DFT results

compound & system & theory & remark & ΔE$_B$(Zn 2p3/2) relative to the substrate line [eV] \\
\hline
hydroxylated wurtzite ZnO(0001) surface with 5.6 OH per nm² in bridge sites & surface Zn atom (bonded to 4 O; 1.3 Å below the adsorbate-free surface's top heavy atom) beside intact adsorbed HCOOH, adsorbed at a surface density of 0.92 × 10¹⁴ per cm² & PBEsol ΔSCF on r2SCAN+rVV10 geometries & the slab has an unscreened polarization field; the slab's own field lowers the top's lines by roughly 0.2 eV against the substrate's; at best metastable, as a reacted form is lower; a bond of the surface opens & 0.63 \\